First-principles data

Within HSE06+D3(BJ), AsS2 (P21) is found to have an average volume per atom of 21 A^3/atom.
monoclinic AlAsGa3N3 (Cm, no. 8) was studied in PET-OMat-S (machine-learned potential), where its average volume per atom equals 14 A^3/atom.
Within r²SCAN, monoclinic N4SnY2Zn (Pm, no. 6) is found to have an average volume per atom of 16 A^3/atom.
trigonal Al2BaO6Zr (P-3m1, no. 164) was studied in r²SCAN+rVV10, where its average volume per atom equals 13 A^3/atom.
Within vdW-DF2, trigonal C3SiTaTi (P3m1, no. 156) is found to have an average volume per atom of 13 A^3/atom.
Within HSE06, tetragonal AgB2LiTe4 (I-4, no. 82) is found to have an average volume per atom of 24 A^3/atom.
Within LDA, orthorhombic CsHSe (Ama2, no. 40) is found to have an average volume per atom of 29 A^3/atom.
MoInO4 (Cmmm) was studied in LDA, where its average volume per atom equals 12 A^3/atom.
hexagonal AlAuZr (P6_3mc, no. 186) was studied in HSEsol, where its average volume per atom equals 18 A^3/atom.
Y2Se3 (Fddd) was studied in GGA-PBEsol, where its average volume per atom equals 28 A^3/atom.
monoclinic AlBaGaO4 (Cc, no. 9) was studied in PBEsol+D3, where its average volume per atom equals 15 A^3/atom.
orthorhombic CdPb7Te8 (Pmmm, no. 47) was studied in HSE06, where its average volume per atom equals 34 A^3/atom.
LaScSi (P4/nmm) was studied in mBEEF, where its average volume per atom equals 25 A^3/atom.
orthorhombic RuV5 (Cmmm, no. 65) ((100) plane strained biaxially by +0.75%) was studied in r²SCAN, where its average volume per atom equals 13 A^3/atom.
Within HISS, cubic Ir3RuSr8 (Pm-3m, no. 221) (uniaxially strained by +1% along [111]) is found to have an average volume per atom of 32 A^3/atom.
Within LDA, BeAgVO4 (I-4) is found to have an average volume per atom of 12 A^3/atom.
InSe (Cm) was studied in r²SCAN+D3(BJ), where its average volume per atom equals 30 A^3/atom.
tetragonal CrZr5 (P4/mmm, no. 123) was studied in GGA-PBEsol, where its average volume per atom equals 20 A^3/atom.
Within LDA, CdGeAsSb (Cc) is found to have an average volume per atom of 27 A^3/atom.
tetragonal AlAsIn2P2 (I-4m2, no. 119) was studied in GFN1-xTB (tight binding), where its average volume per atom equals 25 A^3/atom.
Sc2NbZn (P4/mmm) (-1.2% biaxial strain in the (100) plane) was studied in GGA-PBEsol, where its average volume per atom equals 19 A^3/atom.
Within LDA, tetragonal At2Cs2F2Pb (I4/mmm, no. 139) (1.5 GPa) is found to have an average volume per atom of 31 A^3/atom.
monoclinic AlN6Sc2Y3 (C2/m, no. 12) was studied in r²SCAN, where its average volume per atom equals 13 A^3/atom.
monoclinic Ag2SnY2 (P2/m, no. 10) was studied in GGA-PBEsol, where its average volume per atom equals 23 A^3/atom.